* SrPbHfRuO6 (#47): MACE-MPA-0 (machine-learned potential) (remark: doubtful: the cell and its end members may not have kept one structure) ΔE_mix vs. P4/mmm Sr2HfRuO6 and P4/mmm Pb2HfRuO6 1.387 meV/atom